DFT results

With RPBE, we obtain for manganese cluster containing 4 atoms, supported on aluminum(111) (most stable structure located, not reacted with the substrate) (remark: the same calculation in r2SCAN+rVV10 missed its lab check; rests on an intact structure that is metastable against reacting with the surface) an E_2 + E_2 − E_N (adsorbed clusters, N the total number of atoms) of 0.99 eV.

With r2SCAN+rVV10, we obtain for a 4-atom antimony cluster adsorbed on the α-cristobalite SiO₂(101) surface bearing 2.4 trimethylsiloxy and 2.4 OH groups per nm² (most stable structure located, not reacted with the substrate) (remark: this method missed its lab check; may include a change of the surface itself; includes a change of depth between the clusters) an E_2 + E_2 − E_N (adsorbed clusters, N the total number of atoms) of 3.17 eV.